Calculated properties

zincite (ZnO) by WC => calculated bandgap energy 0.70 eV [experiment: band gap 3.37 eV (wurtzite, bulk)]
MgZn₅Se₄Te₂ (P31m) by r2SCAN+D3(BJ) => calculated bandgap energy 1.93 eV
Mg₃BN₃ (P4/mmm) by HSE06 => calculated bandgap energy 1.20 eV
LuCuO₂ (R3̄m) by LDA => calculated bandgap energy 2.58 eV